Calculated properties

r²SCAN gives the Hf_{Si}–P_{Si} center in β-silicon nitride (in its lowest form at each charge) (remark: not checked against measurements) a relaxation volume (charge -1, Fermi level at the valence band top) of 12.9 Å³, a relaxation volume (charge -1, Fermi level at the conduction band bottom) of 10.6 Å³, a slope of the formation energy with tensile biaxial strain in the (001) plane (charge -1, Fermi level at the valence band top) of -364 meV/%, a slope of the formation energy with tensile strain under uniaxial stress along [100] (charge -1, Fermi level at the valence band top, minimum over orientations) of -360 meV/% and a slope of the formation energy with tensile strain under uniaxial stress along [100] (charge -1, Fermi level at the valence band top, maximum over orientations) of 24 meV/%. r2SCAN molecular dynamics gives the recoil ejection of WF from the surface of F/W(110) at a coverage of 3.5 atoms/nm² (kick along the outward normal to the group WF as a whole with ligands that it shared with its neighbours, which has 10 W-W and 1 F-W bonds to the surface and whose W lies 1.57 Å below the highest atom, 0.85 nm² cell at 0 K, one trajectory after a recoil of 11.69 eV) a force pulling the WF back (at 16.15 fs) of 3.53 eV/Å, a force pulling the WF back (at 33.42 fs) of 3.24 eV/Å, a force pulling the WF back (at 49.95 fs) of 4.19 eV/Å, a force pulling the WF back (at 72.26 fs) of 3.73 eV/Å, a force pulling the WF back (at 96.81 fs) of 3.25 eV/Å and a force pulling the WF back (at 131.26 fs) of 2.28 eV/Å. harmonic transition-state theory on optB88-vdW//rev-vdW-DF2 gives the reaction Ir(MeCp)(chd)* → Ir(chd)* + (MeCp)* on Ir(211) precovered with 7.7 CO per nm² (1.82 nm² cell, chd: 1,3-cyclohexadiene) (remark: the same calculation in rev-vdW-DF2 missed its lab check on clean surfaces' barriers; any barrier to entering the layer is left out; may be too fast, as any rise to the separated fragments isn't counted) a log10 of the reaction probability per collision from the gas (300 °C, if the layer doesn't block it) of 0.0. ωB97M-V//ωB97X-D3(BJ) gives the vapor-phase conversion of Al(C2H5)3 and CF3 into Al(C2H4)(C2H5)2 and CHF3 by an abstraction mechanism a reaction enthalpy at 298 K of -85.4 kJ/mol, a Gibbs energy of reaction at 100 °C and 1 bar of -82.3 kJ/mol, a Gibbs energy of reaction at 200 °C and 1 bar of -82.1 kJ/mol, a Gibbs energy of reaction at 300 °C and 1 bar of -82.2 kJ/mol and a Gibbs energy of reaction at 400 °C and 1 bar of -82.4 kJ/mol. r2SCAN on r2SCAN+rVV10 geometries gives a P atom (bonded to 3 O and C) of intact adsorbed BuPO3H2 on Ru(0001) with one hcp-bound O atom per four top-layer Ru atoms (2×2 periodicity) (coverage 0.57 per nm²) a Bader charge of P (ground state) of 3.44 e, a Bader charge of P (with the core hole, counting its charge) of 2.78 e and an adsorbate's gain of Bader electrons with the core hole (which overstates the charge transfer) of 0.31. optB88-vdW//rev-vdW-DF2 gives the reaction H2* → 2 H* on Si-terminated IrSi(011) (axes b < a < c) precovered with 15.3 Si per nm² (1.57 nm² cell) (remark: the same calculation in rev-vdW-DF2 missed its lab check on clean surfaces' barriers; the layer is metastable) an energy of the transition state relative to the gas-phase reactant of 0.50 eV. RPBE//rev-vdW-DF2 predicts that the reaction ZrF4* + SiH3* → ZrF3* + SiH3F* on Si-terminated ZrSi2(021) (axes c < a < b) (remark: this method puts whole depositions too far uphill) has a reaction energy (each species adsorbed separately) of 0.53 eV. HSE predicts that N on O's site with added H near the interface of amorphous HfO2 on amorphous In2O3 (2.3 Å into the amorphous In2O3 from interface 1) (remark: one site in one model; the glass itself may hold the carrier; the passivant doesn't stay bonded at the defect; includes a wider rearrangement of the stack; its depth differs with its charge; this method missed its lab check) has a transition level above valence band of amorphous In2O3 (+6/0) of 1.85 eV. transition-state theory with Eckart tunneling on ωB97M-V//ωB97X-D3(BJ) gives the gas-phase ligand exchange Mo(CH2CHCH2)Cp(CO)2 + AlI3 → MoCpI(CO)2 + Al(CH2CHCH2)I2 (remark: not checked against measurements) a log10 of the rate constant in cm³ molecule⁻¹ s⁻¹ (100 °C, high-pressure limit) of -23.9, a log10 of the rate constant in cm³ molecule⁻¹ s⁻¹ (200 °C, high-pressure limit) of -20.5, a log10 of the rate constant in cm³ molecule⁻¹ s⁻¹ (300 °C, high-pressure limit) of -19.2 and a log10 of the rate constant in cm³ molecule⁻¹ s⁻¹ (400 °C, high-pressure limit) of -18.7. LAK on r2SCAN geometries predicts that an O atom (bonded to 1 In and 2 Ga; 3.17 Å from the defect) at interstitial H (charge -1; as a hydroxyl; nearest metals Zn at 2.2 Å, Ga at 2.2 Å, In at 2.7 Å, Zn at 2.8 Å and Ga at 3.1 Å) in amorphous indium gallium zinc oxide with an atomic ratio of In:Ga:Zn = 1:2:1 (remark: such values missed their lab check; a learned potential made the glass; metals trap two of the electrons, and in HSE06 such forms are almost never as stable as charge +1) has a quadrupole coupling C_Q of ¹⁷O of 5.62 MHz. TASK gives a V_O carrying 2 extra H atoms near the Al2O3/Al0.25Ga0.75N(0001) heterointerface (0.8 Å into the amorphous Al2O3 from interface 1, the Ga face, (0001), of Al0.25Ga0.75N against Al2O3) (remark: one site in one model; a metastable level in HSE06; the passivant doesn't stay bonded at the defect; the same calculation in HSE06 missed its lab check) a transition level above valence band of Al0.25Ga0.75N (+2/+1) of 3.13 eV and a transition level above valence band of Al0.25Ga0.75N (+1/0) of 0.87 eV. PBEsol ΔSCF on HSE06 geometries gives an O atom (bonded to 3 Al at 1.79 to 2.19 Å and 1 Hf at 2.34 Å; 2.4 Å from the defect's centre; 1.5 Å into the amorphous Al2O3 from the interface) at an O vacancy (charge +2; 0.3 Å into the amorphous Al2O3 from the interface) in a stack of amorphous HfO2 on amorphous Al2O3 (remark: atoms' shifts narrowly missed their lab check; one small model of the interface; includes a wider rearrangement of the stack; atoms move off their sites; the defect has rebonded away from its first site) a core-level O 1s binding-energy shift (relative to the mean line inside the amorphous Al2O3 without the defect) of 0.72 eV, an initial-state part of the O 1s shift (relative to the mean line inside the amorphous Al2O3 without the defect) of 0.96 eV and a final-state (screening) part of the O 1s shift (relative to the mean line inside the amorphous Al2O3 without the defect) of -0.24 eV. r²SCAN predicts that an In atom (neighbours O at 2.12, 2.15, 2.16, 2.17, 2.32 and 2.43 Å; nearest metal Ga at 3.02 Å; 4.3 Å from the defect) at an O vacancy holding one H (charge 0; as H on metal; the missing O was bonded to 3 In and 1 Zn; nearest metals In at 2.0 Å, In at 2.1 Å, In at 2.4 Å, Zn at 2.5 Å and Zn at 3.5 Å) in amorphous indium gallium zinc oxide with an atomic ratio of In:Ga:Zn = 2:1:1 (remark: a learned potential made the glass; it may ionize in a larger cell; this form is never the stable one in HSE06) has a net s spin on the atom (in its PAW sphere) of 0.005 electrons, a net p spin on the atom (in its PAW sphere) of 0.000 electrons and a net d spin on the atom (in its PAW sphere) of 0.000 electrons. r²SCAN gives one phosphorus atom captured by a single vacancy in Ti (titanium) [P63/mmc, no. 194] (P next to 12 Ti) (remark: rough, from a coarse k-mesh) a relaxation volume of -8.1 Å³. RPBE on r2SCAN+rVV10 geometries gives isolated Ta atom on free-standing monolayer 1H-MoS2 stretched biaxially by 6%, with two closest-spaced S vacancies on opposite faces (remark: the same calculation in r2SCAN+rVV10 missed its lab check) a binding energy (at its deepest site, against the free atom, positive if bound) of 6.83 eV, an energy relative to the free atom (at the transition state for passing through) of -5.37 eV, an energy relative to an adatom on the pristine sheet (at its deepest site) of -1.64 eV and an energy relative to an adatom on the pristine sheet (at the transition state for passing through) of -0.18 eV. B2GP-PLYP-D3(BJ)//ωB97X-D3(BJ) predicts that the gas-phase dissociative ionization e⁻ + Hf(SiCl3)(NMe2)3 → Hf(SiCl3)(NMe2)2⁺ (rearranged) + NMe2 + 2 e⁻ (remark: not checked against measurements) has a thermochemical threshold energy at 0 K of 9.46 eV. DLPNO-CCSD(T)/CBS//B3LYP-D4 plus ωB97M-V/SMD solvation gives the SiH(OH)2-H + H2O2 reaction (Si–H oxidation, aqueous) (3 further explicit waters, etchant at 1 mol/L, an alternative to the lowest path found, multistep oxidation) (remark: this method missed its lab check) a Gibbs energy barrier at 25 °C (largest rise from the reactants or any minimum reached first) of 125.4 kJ/mol. PBEsol on HSE06 geometries predicts that an O vacancy with 2 La in place of Hf and Zr beside it (charge 0; 0.8 Å into the orthorhombic Hf0.5Zr0.5O2 from the interface; nearest its centre are La at 1.8 Å, O at 1.9 Å and La at 2.1 Å) in a stack of orthorhombic Hf0.5Zr0.5O2(100) on amorphous SiO2 (remark: atoms' shifts narrowly missed their lab check; one small model of the interface; the alloy is an ordered stand-in; includes a wider rearrangement of the stack; atoms move off their sites) has an initial-state O 1s binding-energy shift caused by the defect (one atom 1.9 Å from the defect's centre) of -0.18 eV, an initial-state O 1s binding-energy shift caused by the defect (one atom 2.6 Å from the defect's centre, the lower in value of 2 sorts there) of -0.41 eV, an initial-state O 1s binding-energy shift caused by the defect (one atom 2.6 Å from the defect's centre, the higher in value of 2 sorts there) of -0.27 eV, an initial-state O 1s binding-energy shift caused by the defect (one atom 2.7 Å from the defect's centre) of -0.13 eV, an initial-state O 1s binding-energy shift caused by the defect (one atom 2.8 Å from the defect's centre) of 0.83 eV and an initial-state O 1s binding-energy shift caused by the defect (one atom 2.9 Å from the defect's centre) of 0.55 eV. ωB97M-V/SMD//B3LYP-D4 gives the Ge–O bond-breaking reaction in aqueous HF2⁻ etching of SiGe oxide, modeled by the Ge(OH)F2-OSiH3 cluster (3 further explicit waters, etchant at 1 mol/L, associative path) (remark: this method missed its lab check) a gas-phase electronic part of the Gibbs energy barrier at 25 °C of 26.7 kJ/mol, a continuum solvation part of the Gibbs energy barrier at 25 °C of 24.5 kJ/mol, a zero-point part of the Gibbs energy barrier at 25 °C of -4.1 kJ/mol, a thermal enthalpy part of the Gibbs energy barrier at 25 °C of 0.0 kJ/mol and an entropic (-TΔS) part of the Gibbs energy barrier at 25 °C of -1.4 kJ/mol. RPBE gives substitutional Ru (for Al) at the NiAl/wurtzite-AlN (110)/(000-1) coincidence interface, AlN N-terminated (one solute atom per 0.93 nm², matched at 8:11 surface cells, rotated by 12.4°, AlN strained by 3.7% and -2.7%) (remark: the same calculation in r2SCAN missed its lab check; an idealized interface, with no sites tried inside the AlN; the conductor would break within itself first) a Rice-Wang change in the work of separation per solute atom (negative if embrittling) (solute on the NiAl fracture surface) of 0.09 eV. HISS gives As-for-Ga substitution near the interface of pseudomorphic In0.5Ga0.5As on InP(001) (5.2 Å into the In0.5Ga0.5As from interface 1, at a site bonded to 4 As, Fermi level at the VBM of In0.5Ga0.5As, against grey As and α-Ga) (remark: one site in one model; a hybrid's energy for a metal is a doubtful reference; not checked against measurements) a formation energy (charge +2) of 1.50 eV, a formation energy (charge +1) of 1.84 eV and a formation energy (charge 0) of 2.49 eV. DD-PBE0 on HSE06 geometries predicts that Co_{C} in C (carbon) [Fd-3m, no. 227] (charge -2, spin 3/2, about Td symmetry) has a net spin on all the C atoms of 1.09 electrons and a net spin on all the Co atoms of 1.91 electrons. r2SCAN with semicore states gives an O atom (bonded to 2 Ga and 1 Zn at 1.84 to 1.94 Å) in amorphous Ga-Zn mixed oxide with a molar Ga-to-Zn ratio of 2:1 (defect-free, quenched sample 8) (remark: such values missed their lab check; a learned potential made the glass) a quadrupole coupling C_Q of ¹⁷O of 4.42 MHz. RPBE//r2SCAN+rVV10 gives the reaction HBr(g) → HBr(surface, split or whole) on HBr-modified α-Al2O3(1-102) (4.1 molecules/nm² adsorbed on the bare surface) (1.22 nm² cell) (remark: not checked against measurements) a mean reaction energy (from zero up to this coverage) of -1.33 eV and a mean reaction energy (from 1.6 per nm² up to this coverage) of -1.28 eV. PBEsol on r2SCAN geometries predicts that Zr_W in a-WSi2 (mean over sites) (remark: not checked against measurements; a learned potential made the glass; other atoms move most in some hops; only 2 sites gave a value; sites were chosen for an easy hop of the host's atom) has a barrier to hop into a neighbouring W vacancy of 0.63 eV and an activation energy of the vacancy hop relative to W's own (barrier difference less binding) of -1.94 eV. HSEsol predicts that the Mg_{Si}–F_{i} center in 4H-silicon carbide (in its lowest form at each charge) (remark: the spin is unsure; not checked against measurements) has a transition level above valence band (+1/0) of 0.52 eV, a pressure coefficient of the transition level's height above the valence band (+1/0) of 1 meV/GPa and a pressure coefficient of the transition level's depth below the conduction band (+1/0) of 1 meV/GPa. HSE gives Sn_{As} in luzonite-type Ga0.75Al0.25As (an ordered alloy) (remark: not checked against measurements) a lowest stable charge of -1 e. r²SCAN predicts that Rh_{La} in hexagonal lanthanum oxide [P-3m1, no. 164] (remark: this charge state isn't settled) has a Bader charge of the Rh atom (defect charge +5) of 1.95 e. r2SCAN+rVV10 gives the AbC BcA-stacked SnSSe/ZrS2 heterobilayer with SnSSe on top, ordered Se-Sn-S from the bottom (sites lettered from the bottom, anions in capitals, strained to a common lattice) (remark: not checked against measurements) a valence band maximum relative to the vacuum above (at Γ) of -6.582 eV, a share of the valence band maximum on layer 1 from the bottom of 0.00 %, a share of the valence band maximum on layer 2 from the bottom of 100 %, a conduction band minimum relative to the vacuum above (at M) of -5.629 eV, a share of the conduction band minimum on layer 1 from the bottom of 84 % and a share of the conduction band minimum on layer 2 from the bottom of 16 %. HSE06 on r2SCAN geometries predicts that an O atom (bonded to 1 In and 2 Ga; to 1 In, 2 Ga and 1 Zn without the defect; 3.97 Å from the defect) at interstitial H (charge -1; as H on metal; nearest metals Zn at 1.6 Å, Ga at 1.8 Å, Ga at 2.4 Å, Ga at 2.8 Å and Ga at 2.9 Å) in amorphous indium gallium zinc oxide with an atomic ratio of In:Ga:Zn = 1:4:1 (remark: such values missed their lab check; a learned potential made the glass; usually not the lowest form at this charge; includes a lasting rearrangement of the glass) has a quadrupole coupling C_Q of ¹⁷O of 5.12 MHz. r2SCAN + T-matrix and Boltzmann transport predicts that As_{O} in monoclinic zirconia (threefold O site, charge +5, As relaxed off the site, like an interstitial beside a vacancy, no free-carrier scattering, 1e20 defects/cm³) (remark: this method missed its lab check on dopants that give free carriers; the defect's scattering is probably a little low; the host's anharmonic force constants fit less well than usual) has a mean phonon-defect scattering rate (1.5 THz) of 24 ns⁻¹, a mean phonon-defect scattering rate (2 THz) of 180 ns⁻¹, a mean phonon-defect scattering rate (3 THz) of 190 ns⁻¹, a mean phonon-defect scattering rate (4 THz) of 230 ns⁻¹, a mean phonon-defect scattering rate (6 THz) of 290 ns⁻¹ and a mean phonon-defect scattering rate (8 THz) of 290 ns⁻¹. r2SCAN+rVV10 gives Zn0.67Mg0.33O in the sodium chloride structure with Na occupying 8.33% of the cation positions and 4.17% of the O positions left vacant to balance the charge (stress-free, one quasi-random Zn28Mg16Na4O46 cell) an effective coordination number of O of 5.7 and a mean bond length of O of 2.109 Å.